{"formula": "Y adatom on freestanding h-BN monolayer with a one-ring, six-atom pore, 6 rim atoms each bonded to one H", "case": "where it lands", "xc": "r2SCAN+rVV10", "remark": "this method missed its lab check", "distance of the atom from the monolayer mid-plane [angstrom]": 1.26}
{"formula": "one Na atom on free-standing monolayer 1H-MoS2 with two S vacancies, one in each face and as close as they can be", "case": "where it lands", "xc": "r2SCAN+rVV10", "remark": "this method missed its lab check", "distance of the atom from the monolayer mid-plane [angstrom]": 2.86}